DFT results

We ran DFT-PBEsol on scheelite-type zirconium orthogermanate ((001) biaxial strain, ε = -1.5%) and found that its theoretical lowest direct band-gap energy E_dir is 4.261 eV.
When C8H6Se2 (P2_1/c, #14) (external pressure of 2 GPa) is calculated with r²SCAN+D3(BJ), the theoretical lowest direct band-gap energy E_dir is 2.527 eV.
We ran M05-2X on monoclinic digallium triselenide (ε_[010] = +0.5%, uniaxial) and found that its theoretical lowest direct band-gap energy E_dir is 4.693 eV. In experiments on unstrained Ga2Se3 (β, Cc), the band gap is 1.98 eV (300 K, electrical).
We ran DFT (LDA) on C8H6Cl4 (P-1, #2) (constrained to the C8H6Br4 lattice) and found that its theoretical lowest direct band-gap energy E_dir is 3.363 eV.
When lithium bromide (Pm-3m, #221) is calculated with DFT (LDA), the theoretical lowest direct band-gap energy E_dir is 3.572 eV. Experiment gives LiBr (NaCl structure, Fm-3m) a band gap of 7.6 eV.
We ran hybrid DFT (HSE06) on HfTi2Se6 (C2/m, #12) and found that its theoretical lowest direct band-gap energy E_dir is 0.755 eV.
When CdZn2STe2 (C222) (-2% biaxial strain in the (001) plane) is calculated with HSE12, the theoretical lowest direct band-gap energy E_dir is 1.054 eV.
When Ga2Al4As3Sb3 (P3m1, #156) is calculated with hybrid DFT (HSE06), the theoretical lowest direct band-gap energy E_dir is 0.610 eV and the hole eff. mass (directional harmonic avg.) is 0.233 m_0.